We ran r²SCAN on a Ga atom (with a share of the trapped electrons; neighbours O at 1.92, 1.93, 1.93 and 1.98 Å; nearest metal Ga at 2.78 Å; 1.87 Å from the defect) at an O vacancy (charge 0; the missing O was bonded to 1 In, 1 Ga and 2 Zn; nearest metals Zn at 1.8 Å, Ga at 1.9 Å, In at 2.0 Å, Zn at 2.5 Å and Zn at 3.7 Å) in a-InGaZnO4 obtained at a quenching rate of 270 K ps⁻¹ (remark: a learned potential made the glass) and found that its change in s-orbital occupation in the atomic sphere relative to the same atom in the defect-free structure is 0.05.